{"compound": "BeZnGe2As4", "space_group": "I-42m", "method": "r²SCAN", "incompressibility [GPa]": 74}